{"compound": "hexagonal BaCaAs2 (11-20)", "space_group": "P-6m2", "system": "t_film = 11.8 Å", "method": "TASK", "ionization potential [eV]": 2.42}
{"compound": "SrCa2Au", "space_group": "Pnma", "system": "(010) surface, 14.9 Å film", "method": "r2SCAN", "calculated VBM–CBM gap [eV]": 0.00}